First-principles data

Y6WO12 [#148] / GW (G₀W₀@r²SCAN) / theoretical band gap 5.20 eV
KSrCrBr6 [#163] / r²SCAN+U+rVV10 / electron density of states mass 11 m_e / effective density of conduction states at 300 K 9.8e+20 per cm³ / distance to the next conduction band of its spin 0.00 eV / distance to the conduction bottom of the other spin 1.54 eV / hole mass 8.0 m_e / hole density of states mass 13 m_e